Calculated properties

With transition-state theory on optB88-vdW//r²SCAN+rVV10, we obtain for the reaction BuPO3H2 → O2P(OH)Bu* + H* (by O-H scission, opening one of the surface's Si-O bonds; BuPO3H2 = butylphosphonic acid) on amorphous SiO2 film surface with an areal OH density of 4.1/nm² (1.45 nm² cell, gas at 10 Pa) (remark: r2SCAN+rVV10 missed its lab check on sticking probabilities; an unconfirmed saddle; one patch of a glass that a learned potential made; the slab has a lower form; with estimated vibrations) a common logarithm of the forward reaction rate coefficient (per second, from the adsorbed state) at 250 °C of 8.1.